DFT results

[r2SCAN molecular dynamics] initially bare Si(100), with buckled dimers (p(2×2)), then modified (added Br: 13.5 per nm²), recoil ejection of Br from the surface, kick along the outward normal to the Br atom, which has 1 Br-Si bond to the surface and is outermost, 1.18 nm² cell at 0 K, one trajectory after a recoil of 5.369 eV: Br kinetic energy perpendicular to the surface at 15.6 fs = 4.46 eV, Br kinetic energy perpendicular to the surface at 33.2 fs = 3.16 eV, Br kinetic energy perpendicular to the surface at 50.58 fs = 2.19 eV, Br kinetic energy perpendicular to the surface at 78.3 fs = 1.19 eV, Br kinetic energy perpendicular to the surface at 110.1 fs = 0.62 eV, Br kinetic energy perpendicular to the surface at 157.79 fs = 0.36 eV